| Formula | Space group | Theory | Remark | Result |
|---|---|---|---|---|
| Ta2Ir6B | Fm-3m | PBE | - | magnetic moment 0.0 μB/atom |
| Na5AuSb2 | R-3m | r2SCAN+rVV10 | - | bulk modulus B 26 GPa |
| CsPt2Se2 | R-3m | HSEsol | - | calculated bandgap energy 1.8 eV |
| NaAlS2 | I4/mcm | G0W0 with the Bethe-Salpeter equation (from r2SCAN) | estimated for the indirect exciton, with the direct one at 5.26 eV | calculated G0W0+BSE optical gap 5.00 eV |